Simulation summary

r2SCAN meta-GGA gives Ta5GaGe2 [I4/mcm] a number of electrons in occupied 4s states per Ge atom of 1.3, an occupied Ge 4s band centre relative to EF of -9.78 eV, a number of electrons in occupied 4p states per Ge atom of 3.0 and an occupied Ge 4p band centre relative to EF of -3.90 eV.